Rb<sub>2</sub>Ag<sub>4</sub>S<sub>3</sub> (rubidium silver sulfide) (C2/m, #12) by r2SCAN -> gap slope with pressure 6.5 meV/GPa, computed gap slope with log volume -0.23 eV, computed least direct gap slope with log volume -0.23 eV, hydrostatic bulk modulus 36.1 GPa